Computed values

| Crystal | Space group | System | Functional | Remark | Tensile surface stress τ averaged over in-plane directions [N/m] |
|---|---|---|---|---|---|
| trigonal VGaInF6 | P312, No. 149 | (0001) slab, outermost layer half a layer of In, subsurface 3 F | r2SCAN+U | - | 0.2 |
| Mo6InS8 Chevrel phase | - | (10-11) slab, outermost layer half a layer of In, subsurface S | r²SCAN | - | 0.0 |
| orthorhombic In2Ba | Imma, No. 74 | (011) slab, outermost layer Ba, subsurface In | r²SCAN | - | 0.8 |
| D019 GaMn3 | - | (10-11) slab, outermost layer 2 Mn, subsurface MnGa | r²SCAN | - | 0.7 |
| tetragonal Rh2BaP2 | I4/mmm, No. 139 | (001) slab, outermost layer half a layer of Ba, subsurface P | r²SCAN | - | 0.9 |
| tetragonal NaRbO | P4/nmm, No. 129 | (001) slab, outermost layer Rb, subsurface O | r²SCAN | The ionisation energy lies outside the usual range, so it may be wrong | 1.1 |
| tetragonal Cr3Sr2As2O2 | I4/mmm, No. 139 | (118) slab, outermost layer half a layer of Cr, subsurface Sr | r²SCAN | - | 0.0 |
| monoclinic ScBiS3 | P2_1/m, No. 11 | (10-1) slab, outermost layer S, subsurface ScS | r2SCAN+rVV10 | - | 0.5 |
| orthorhombic Ca5Sb2As2 | Cmce, No. 64 | (001) slab, outermost layer 2 Ca, subsurface Sb | r2SCAN+rVV10 | - | 0.4 |
| monoclinic ZrCu2Te2Se | C2/m, No. 12 | (100) slab, outermost layer Cu, subsurface TeSe | r²SCAN | - | -0.4 |
| CoV2S4 | C2/m | (100) surface, ending in half a plane of Co over S | r²SCAN | - | -0.3 |
| monoclinic Pd2BaS4 | P2_1/m, No. 11 | (001) slab, outermost layer half a layer of Ba2S2, subsurface S | r²SCAN | - | 0.7 |